S1 Se1 Sr1 (Cc), on the lattice of BaSeS / PBE0@PBE / theoretical VBM–CBM gap: 2.5 eV
Ag2 In1 O5 Ta1 (P4mm), at 15 GPa / DFT (r2SCAN) / unit cell dimension a: 3.919 angstrom / lattice constant c: 7.518 angstrom / crystal density: 8.506 g/cm^3 / average nearest-neighbor distance: 2.054 angstrom / shortest Ag–X distance (X in the first shell): 2.413 angstrom / maximum first-shell bond length around silver: 2.607 angstrom
Bi1 Sb1 Sr4 (Cmmm) / DFT-PBEsol / crystal density: 5.086 g/cm^3 / average nearest-neighbor distance: 3.364 angstrom / unit cell dimension a: 7.086 angstrom / lattice constant b: 17.76 angstrom / lattice constant c: 7.070 angstrom
Al2 Co1 Ti1 (P3m1) / DFT-PBE / net magnetization: 0.1 μB/atom